Computed values

α-cristobalite SiO2(101) with 4.9 Q3 silanols (single Si-OH) per nm², reaction O-Ni(dmap)* + H2O → O-Ni(OH)* + Hdmap (co-reactant's ligand exchange; following O-H* + Ni(dmap)2 → O-Ni(dmap)* + Hdmap; the grafted Ni is bonded to one O of the surface; dmap = 1-dimethylamino-2-propoxo), 1.63 nm² cell by rev-vdW-DF2//r²SCAN+rVV10 (remark: not checked against measurements; the reference surface isn't in its lowest form; the reference surface relaxed to a lower form) → energy needed to release the adsorbed product into the gas phase 1.26 eV